First-principles data

formula, space group, theory, position of the reflectivity dip [nm], dip reflectance [%]
PtIrSc2, Fm-3m, r²SCAN, 460, 23
Sn3CoSr, I4mm, r²SCAN, 470, 47
PdNbS2, P63/mmc, r²SCAN, 470, 31
Fe2AlSi, P4/mmm, r²SCAN, 440, 41